{"formula": "Mg₄Cd₄Se₅Te₃", "sg": "Pm", "case": "Mg-site In (In_Mg) (site 2 of 4), 1/8 substitution", "xc": "DFT-PBEsol", "remark": "doubtful", "net spin moment of the cell [μB]": 0.251, "largest spin moment on one atom [μB]": 0.051}
{"formula": "InAl₄As₄Sb", "sg": "R3m", "case": "neutral Cu interstitial defect (Cuᵢ), 40-atom host supercell", "xc": "DFT-PBEsol", "remark": "doubtful: the moment doesn't fit the electron count, so bands are partly filled on this k-mesh", "net spin moment of the cell [μB]": 0.629, "largest spin moment on one atom [μB]": 0.097}
{"formula": "HfTiGe₂O₈", "sg": "P2", "case": "neutral Ge-site vacancy (V_Ge) (site 2 of 2), 24-atom host supercell", "xc": "DFT-r2SCAN", "net spin moment of the cell [μB]": 4, "largest spin moment on one atom [μB]": 0.785}
{"formula": "Cu2SiS3", "sg": "Cmc21", "case": "Fe substituting for Si, 1 in 6", "xc": "r2SCAN+rVV10", "remark": "doubtful: the moment doesn't fit the electron count, so bands are partly filled on this k-mesh", "net spin moment of the cell [μB]": 4.148, "largest spin moment on one atom [μB]": 3.422}
{"formula": "Ba6Ni5O15", "sg": "R32", "case": "Mg substituting for Ni (site 3 of 3), 1 in 5", "xc": "DFT-r2SCAN", "net spin moment of the cell [μB]": 0.001, "largest spin moment on one atom [μB]": 0.001}
{"formula": "Y₂Sc₅InN₈", "sg": "R3m", "case": "neutral Sc-site vacancy (V_Sc) (site 2 of 5), 48-atom host supercell", "xc": "r2SCAN+rVV10", "remark": "doubtful: the moment doesn't fit the electron count, so bands are partly filled on this k-mesh", "net spin moment of the cell [μB]": 2.125, "largest spin moment on one atom [μB]": 0.380}
{"formula": "MgI₂", "sg": "P3m1", "case": "I-site S (S_I) (site 3 of 6), 1/24 substitution", "xc": "DFT (LDA)", "net spin moment of the cell [μB]": 1, "largest spin moment on one atom [μB]": 0.354}
{"formula": "SrCaMo₂O₈", "sg": "I-4m2", "case": "neutral Mo-site vacancy (V_Mo) (site 2 of 2), 36-atom host supercell", "xc": "DFT (LDA)", "net spin moment of the cell [μB]": 6, "largest spin moment on one atom [μB]": 1.413}
{"formula": "MgV₂O₆", "sg": "C2/m", "case": "O-site H (H_O) (2-fold site), 1/36 substitution", "xc": "N12", "net spin moment of the cell [μB]": 1, "largest spin moment on one atom [μB]": 0.801}
{"formula": "SnS₂", "sg": "I-42d", "case": "Sn-site Bi (Bi_Sn), 1/10 substitution", "xc": "SCAN+rVV10", "net spin moment of the cell [μB]": 0.999, "largest spin moment on one atom [μB]": 0.149}
{"formula": "K₂OsBr₆", "sg": "Fm-3m", "case": "Br-site S (S_Br), x_S = 16.7%", "xc": "r2SCAN+SOC", "remark": "doubtful: a missing or small moment may come from starting with too little spin, or none", "net spin moment of the cell [μB]": 1.825, "largest spin moment on one atom [μB]": 0.959}
{"formula": "YVO4", "sg": "I41/amd", "case": "W substituting for Y, 1 in 6", "xc": "DFT-PBEsol", "remark": "doubtful", "net spin moment of the cell [μB]": 0.720, "largest spin moment on one atom [μB]": 0.229}
{"formula": "Pb₂CdSeTe₂", "sg": "P-3m1", "case": "Te-site As (As_Te), 1/8 substitution", "xc": "DFT-r2SCAN", "remark": "doubtful: the moment doesn't fit the electron count, so bands are partly filled on this k-mesh", "net spin moment of the cell [μB]": 0.889, "largest spin moment on one atom [μB]": 0.153}
{"formula": "Tl₂HgGeBr₆", "sg": "R3", "case": "Tl-site Pb (Pb_Tl) (site 1 of 2), 1/6 substitution", "xc": "DFT-HSE06", "remark": "doubtful", "net spin moment of the cell [μB]": 0.500, "largest spin moment on one atom [μB]": 0.186}
{"formula": "ThCr2Si2-type LaCo2P2", "sg": "I4/mmm", "case": "Ni substituting for Co, 25% Ni", "xc": "DFT (LDA)", "remark": "doubtful: the smearing may have much effect on the result", "net spin moment of the cell [μB]": 0.009, "largest spin moment on one atom [μB]": 0.003}
{"formula": "SrCuSF", "sg": "P4/nmm", "case": "S-site Bi (Bi_S), 1/8 substitution", "xc": "DFT-r2SCAN", "remark": "doubtful", "net spin moment of the cell [μB]": 0.333, "largest spin moment on one atom [μB]": 0.056}
{"formula": "MgCd₃Po₄", "sg": "I-42m", "case": "Mg-site Ag (Ag_Mg), 1/4 substitution", "xc": "r2SCANh", "remark": "doubtful", "net spin moment of the cell [μB]": 1}
{"formula": "orthorhombic CuGeO₃", "case": "O-site S (S_O) (3-fold site), 1/18 substitution", "xc": "LDA+U", "remark": "not the ground state; doubtful", "net spin moment of the cell [μB]": 0.000, "largest spin moment on one atom [μB]": 0.701}
{"formula": "BaCuO₆I", "sg": "P312", "case": "O-site S (S_O), x_S = 16.7%", "xc": "optB88-vdW", "net spin moment of the cell [μB]": 0.000, "largest spin moment on one atom [μB]": 0.000}
{"formula": "In4GaP4As", "sg": "I-4m2", "case": "neutral In vacancy (next to 4 P), 30-atom cell", "xc": "BEEF-vdW", "remark": "doubtful: the moment doesn't fit the electron count, so bands are partly filled on this k-mesh", "net spin moment of the cell [μB]": 2.051, "largest spin moment on one atom [μB]": 0.276}
{"formula": "CsFeI₄", "sg": "P2₁/c", "case": "I-site Te (Te_I) (site 4 of 4), 1/16 substitution", "xc": "DFT-r2SCAN", "remark": "not the ground state", "net spin moment of the cell [μB]": 19, "largest spin moment on one atom [μB]": 3.775}
{"formula": "Mg₂SnGeN₄", "sg": "Pc", "case": "Mg-site Cu (Cu_Mg) (site 1 of 2), x_Cu = 25%", "xc": "DFT-r2SCAN", "net spin moment of the cell [μB]": 1, "largest spin moment on one atom [μB]": 0.546}
{"formula": "Al₅P₃AsSb", "sg": "R3m", "case": "P-site O (O_P) (site 2 of 3), 1/12 substitution", "xc": "B3LYP", "remark": "doubtful", "net spin moment of the cell [μB]": 0.500, "largest spin moment on one atom [μB]": 0.098}
{"formula": "Ti₂AgAl₃", "sg": "R-3m", "case": "neutral Ag-site vacancy (V_Ag), 24-atom host supercell", "xc": "MS-PBEl", "remark": "doubtful", "net spin moment of the cell [μB]": 7.985, "largest spin moment on one atom [μB]": 0.914}
{"formula": "Ba2SrPbSe4", "sg": "P2/m", "case": "neutral Ba vacancy (site 2 of 2), 32-atom cell", "xc": "DFT-r2SCAN", "remark": "doubtful: the moment doesn't fit the electron count, so bands are partly filled on this k-mesh", "net spin moment of the cell [μB]": 1.877, "largest spin moment on one atom [μB]": 0.127}
{"formula": "MgCd₅S₅Se", "sg": "P3m1", "case": "Se-site Sb (Sb_Se), 1/4 substitution", "xc": "DFT-PBEsol", "remark": "doubtful: the moment doesn't fit the electron count, so bands are partly filled on this k-mesh", "net spin moment of the cell [μB]": 0.556, "largest spin moment on one atom [μB]": 0.160}
{"formula": "In₈Te₃Se₄S", "sg": "P3m1", "case": "Se-site P (P_Se) (site 3 of 4), 1/12 substitution", "xc": "r2SCAN+D3(BJ)", "remark": "doubtful: the moment doesn't fit the electron count, so bands are partly filled on this k-mesh", "net spin moment of the cell [μB]": 0.556, "largest spin moment on one atom [μB]": 0.130}
{"formula": "Mg2SiO4", "sg": "Fd-3m", "case": "Bi substituting for Mg, 6.25% Bi", "xc": "DFT-r2SCAN", "net spin moment of the cell [μB]": 1, "largest spin moment on one atom [μB]": 0.166}
{"formula": "Rb₃KNa₂Bi₂", "sg": "P3m1", "case": "Bi-site Te (Te_Bi) (site 1 of 2), 1/8 substitution", "xc": "DFT-r2SCAN", "remark": "doubtful", "net spin moment of the cell [μB]": 0.213, "largest spin moment on one atom [μB]": 0.010}
{"formula": "CoSb₂O₆", "sg": "P-31m", "case": "neutral Sb-site vacancy (V_Sb), 27-atom host supercell", "xc": "DFT (LDA)", "remark": "not the ground state; doubtful: the moment doesn't fit the electron count, so bands are partly filled on this k-mesh", "net spin moment of the cell [μB]": 10.45, "largest spin moment on one atom [μB]": 2.304}
{"formula": "CoOsF6", "sg": "R-3", "case": "Au substituting for Co, 1 in 4", "xc": "DFT-PBEsol", "remark": "doubtful: two programs disagree under PBEsol", "net spin moment of the cell [μB]": 18}
{"formula": "Ba₃CaFe₂O₉", "sg": "P-3m1", "case": "Fe-site Ni (Ni_Fe), 1/6 substitution", "xc": "DFT-r2SCAN", "net spin moment of the cell [μB]": 4, "largest spin moment on one atom [μB]": 2.401}